Computed values

When GeH3Cl in Cmc21 (at 1 GPa) is calculated with r2SCAN+D3(BJ), the computed E_gap is 5.10 eV.